According to optB88-vdW, WPt3Se8 [C2/m] (remark: doubtful: it includes the strain energy of another functional's geometry) has an enthalpy of formation of -0.2 eV atom⁻¹.
According to BLYP, Sc3CP [Cmcm] (remark: doubtful: it includes the strain energy of another functional's geometry) has an enthalpy of formation of -1.0 eV atom⁻¹.
According to r2SCAN, 33R-SiC [R3m] (at 4 GPa) has a volume change of -1.688 %.
According to PBEsol, tetragonal CdPb3Se4 [I-42m, #121] has a crystallographic density D_x of 6.034 g cm⁻³, an average nearest-neighbor distance ⟨d_NN⟩ of 2.765 Å, a cell parameter a of 6.596 Å, a c of 13.28 Å and a mean bond length between the Pb site and its 4 nearest neighbours of 2.935 Å.
At the PBEsol level, Bi2TeO6 [Aea2] (+1.5% biaxial strain in the (001) plane) shows a calculated E_g of 1.2 eV.
At the r2SCAN level, hexagonal FeGa2Al6 [P-62m, #189] (spins up-up-down) shows a total magnetic moment per atom of 0.0 Bohr magnetons per atom.
According to r2SCAN, cubic BaTiO3 [Pm-3m, #221] (at 12 GPa) (remark: doubtful) has an orientationally averaged effective hole mass (harmonic average) of 1.143 m_e.
At the PBEsol+U+D4 level, tetragonal Zn2TeSe [P-4m2, #115] shows a cell volume per atom of 25 A^3/atom.
At the rSCAN level, α-WC shows an enthalpy of formation of -0.3 eV atom⁻¹. Measurements on WC (P-6m2) find a formation enthalpy of -9.1 kcal/mol (hexagonal).
At the PBEsol level, monoclinic Au2InBi2 [P2_1/m, #11] (+0.8% biaxial strain in the (100) plane) shows a cell parameter a of 5.741 Å, a b-axis lattice constant of 4.551 Å, a c of 9.882 Å, a crystallographic density D_x of 11.92 g cm⁻³, an average nearest-neighbor distance ⟨d_NN⟩ of 2.828 Å and a shortest center-to-vertex distance in the Au coordination polyhedron of 2.779 Å.
According to TASK, rhombohedral MnAlBSnO6 [R3, #146] (on the lattice of HgAlBSnO6) has a max. atomic spin moment m_s of 4.630 μB.
According to PET-OMat-S (machine-learned potential), Co2Cu5 [R-3m] has a cell volume per atom of 12 A^3/atom.
At the r2SCAN level, tetragonal Nb2Ga [I4/mmm, #139] (on the lattice of Nb2Sn) shows an average nearest-neighbor distance ⟨d_NN⟩ of 2.930 Å and a mean bond length between the Ga site and its 10 nearest neighbours of 2.956 Å.
At the r2SCAN level, Ag6AsPS8 [Pm] shows a conduction-band effective mass of 0.24 m_e.
At the v2-sregTM level, tetragonal InScAl2N4 [I-4m2, #119] shows a conduction-band effective mass of 0.51 m_e.
According to SevenNet-0 (machine-learned potential), Ba2Cl3Br [P-3m1] (remark: without LO-TO splitting) has a maximum zone-center phonon frequency (no LO-TO splitting) of 189 1/cm.